When Ti8SnGeN4O2 in Imm2 is calculated with HSE06, the enthalpy of formation is -1.67 eV atom⁻¹.
We ran PET-OMat-S (machine-learned potential) on Li2Ba2PSb in P-6m2 and found that its enthalpy of formation is -0.91 eV atom⁻¹.
When Al2B5N7 in R3m is calculated with PBEsol, the enthalpy of formation is -1.06 eV atom⁻¹.
We ran TM on NiPt7Al4 in Pm (remark: doubtful: it includes the strain energy of another functional's geometry) and found that its enthalpy of formation is -0.79 eV atom⁻¹.